First-principles data

formula & space group & system & theory & remark & surface formation energy [J m-2] \\
\hline
Hf2CoAu(0 1 0) & #11 & 6.2 Å film & SevenNet-l3i5 (machine-learned potential) & - & 1.38 \\
Hg3STe2(1 0 0) & #44 & 11.2 Å film & optPBE-vdW & - & 0.23 \\
TiTaIr2 & P4/mmm & (110) surface, 4.1 Å film & PBEsol & - & 2.78 \\
Ta4W3(0 1 0) & #8 & 8.0 Å film & PBEsol & - & 3.57 \\
VW2GeSi5(1 0 0) & #42 & 4.5 Å film & MACE-MPA-0 (machine-learned potential) & - & 1.70 \\
La5Ag4Al(1 0 1) & #123 & 11.0 Å film & LDA & doubtful: it includes the strain energy of another functional's geometry & 1.16 \\
Rb2LaOsO6(1 1 0) & #225 & 6.0 Å film & HSE12s & doubtful: it includes the strain energy of another functional's geometry & 0.68 \\
Zr5RuFe4(1 1 0) & #123 & 6.7 Å film & r2SCAN & doubtful & 1.93 \\